Au3Sc2Ca (space group P4/mmm, No. 123), (111) surface plane by r2SCAN -> work function 3.24 eV
Ti3N2 (space group C2/m, No. 12), (30-1) surface plane by r2SCAN -> work function 3.30 eV
Zn2RuTm3 (space group P-3m1, No. 164) by r2SCAN -> formation energy -0.48 eV/atom
IrSc6O12 (space group R-3, No. 148), neutral O monovacancy (V_O) by r2SCAN -> change of the net moment by a vacancy 1.93 μB
B1 MgSe by r²SCAN+rVV10 -> formation energy -1.47 eV/atom; vs experimental value: formation enthalpy -272 kJ/mol (NaCl type (B1), 298 K)
PdTi3 (space group Pm-3n, No. 223), (211) surface plane by r2SCAN -> surface energy 2.05 J/m2
MoSc6O12 (space group R-3, No. 148) by r2SCAN -> elongation of the equilibrium shape 1, flatness of the equilibrium shape 1.21, share of the equilibrium shape on its main form of face 64 %, mean surface energy of the equilibrium shape 0.968 J/m², formation energy of a 5 nm particle -3.397 eV per atom, sphericity of the equilibrium shape 0.85
chalcopyrite SnMgAs2 (space group I-42d, No. 122) by LDA -> shear modulus 23 GPa, Young's modulus 59 GPa